* Ge2SeTe [R3m], +3% uniaxial strain along [1-100]: rVV10 atomic volume 28.6 A^3/atom